Relaxed structures from a DFT study of the gas-phase abstraction Ti(CH3)Cl3 + H → Ti(CH2)Cl3 + H2

They can include metastable forms and fragments. Learned potentials proposed many of the starting structures.

The reactants' complex (1 C, 3 Cl, 4 H and 1 Ti atoms, doublet), relaxed in ωB97X-D3(BJ):
9
pbc="F F F"
Ti -0.088 0.233 1.022
C -0.678 -0.529 -0.746
H -1.612 -0.027 -1.045
H -0.843 -1.611 -0.619
H 0.117 -0.343 -1.486
Cl 0.197 2.354 0.639
Cl -1.729 -0.197 2.38
Cl 1.744 -0.833 1.5
H 2.891 0.954 -1.645
